DFT results

Crystal; Space group; Theory; Result
tetragonal BaAcCrO4; I4mm, #107; r²SCAN; average spin moment per Cr atom including induced moments 2.94 μB
monoclinic YCrO4; P2_1/c, #14; r2SCAN+U; average spin moment per Cr atom including induced moments 1 μB
rhombohedral Ba3SbO6; R-3, #148; r²SCAN; average spin moment per O atom including induced moments 0.17 μB
monoclinic Pt2IrO6; C2/m, #12; r²SCAN; average spin moment per Ir atom including induced moments 0.59 μB